Simulation summary

ordered Ta1.5Nb1.5Pt (space group R32), 1:1 superlattice by PBEsol => ΔEf -0.4 eV atom⁻¹
Pb3SnS2Te2 (space group Cm) by r2SCAN => mean S–neighbor distance (6 nearest neighbors) 3.058 Å
Zn2GaMg (space group C2/m) by optB88-vdW => density of electronic states g(E) within roughly 0.4 eV on either side of the Fermi level 0.323 states/eV per atom
Ta2Ni3 intermetallic (space group P4/nmm) by r2SCAN => mean atomic volume 13 A^3/atom
ZnSnTe2 (zinc tin telluride) (space group R-3m), 1:1 superlattice by SCAN => density of electronic states g(E) within roughly 0.4 eV on either side of the Fermi level 0.286 states/eV per atom
Sc4RuCuAgGa (space group R-3m), 2:2 superlattice by PBEsol => ΔEf -0.5 eV atom⁻¹
TaNbNi3 (space group P21/m), 2 + 2 superlattice by r2SCAN => mean atomic volume 14 A^3/atom
Cd4Ag (space group I4/m) by MS-PBEl => density of electronic states g(E) within roughly 0.4 eV on either side of the Fermi level 0.327 states/eV per atom
MoWSiGe3 (space group Cm), 2:2 superlattice by r2SCAN => ρ_calc 9.945 g/cm3, mean distance to the closest neighbouring atom 2.638 Å, lattice parameter a 8.091 Å, b-axis lattice constant 4.659 Å, lattice constant c 9.314 Å, cell angle beta (conventional cell) 90.00 degrees
NaCuMnTeSe (space group P3m1), 1:1 superlattice by LDA => net magnetic moment μ 1.0 μB/atom
Sc4Ru2LiCu intermetallic (space group P4/mmm), 1:1 superlattice by PET-OMat-S (machine-learned potential) => ΔEf -0.4 eV atom⁻¹
CaMgSn2O6 (calcium magnesium tin oxide) (space group Amm2), 1:1 superlattice by DD-RSH-CAM => computed band gap 5.5 eV